{"compound": "Hf₂PtSSe₃Te₂", "space_group": "Cm", "system": "under biaxial strain of +1% in the (001) plane", "method": "r2SCAN+D3(BJ)", "strain-induced change in total energy [meV per atom]": 1.947, "mean in-plane normal stress in the tension-positive convention [GPa]": 1.222}
{"compound": "Cd₂Hg₂MgTe₅", "space_group": "R3m", "method": "DFT (PBEsol)", "volume per atom [Å³ per atom]": 34.1}
{"compound": "Ir₃RhTa₂Ti₂", "space_group": "Fmmm", "system": "in the unit cell of Ta₂Mn₂Ir₃Rh", "method": "DFT (PBEsol)", "remark": "doubtful: it relaxed to a cell whose proportions differ from the given one's by over 8%", "lowest q = 0 optical phonon frequency ν_opt (minus sign if imaginary) [1/cm]": 77.31}
{"compound": "NbSi₄TiW₂", "space_group": "Pmm2", "method": "PET-OMat-S (machine-learned potential)", "volume per atom [Å³ per atom]": 15.2}